## reaction Ru(dmpd)2* + O* → Ru(CH3C(CH)CHC(CH2)CH3)(dmpd)* + OH* on Ru(10-15), dmpd: 2,4-dimethylpentadienyl
rev-vdW-DF2 results
remark: this method missed its lab check; a much lower path may exist
activation barrier from the separately adsorbed reactants: 1.58 eV

## ZnF* + H* → Zn* + HF* on the Mo(110) surface
rev-vdW-DF2 results
remark: this method missed its lab check; probably too high; only an estimate, as no saddle converged
activation barrier from the separately adsorbed reactants: 1.58 eV